Computed values

rev-vdW-DF2 predicts that the ALD surface step Rh(CH2CHCH2)(CO)2* + H* → Rh(CO)2* + CH3CHCH2* on Rh(111) with 9.9 nm⁻² of preadsorbed H (cell cross-section 1.01 nm^2) (remark: the saddle has no imaginary mode on a rigid slab; the barrier may be too low, as DFT didn't follow the whole path; DFT didn't follow the whole path; the saddle is mainly another motion than the bond's breaking) has a Rh–C distance in the transition state, breaking bond of 3.03 Å, a forming C-H bond distance at the TS of 1.10 Å, a Q_ads^TS (Bader, net) of -0.14 e and a ZPE correction to the forward barrier of 0.07 eV.